First-principles data

[DFT-r2SCAN] MgNi (#227): calculated band gap = 0.00 eV